We ran DFT (LDA) on Cd2 Hg3 Te6 Zn1 [P3m1, #156] (P3m1 order with 10% unlike pairs) (remark: doubtful: it includes the strain energy of another functional's geometry) and found that its energy of formation is -0.2 eV/atom.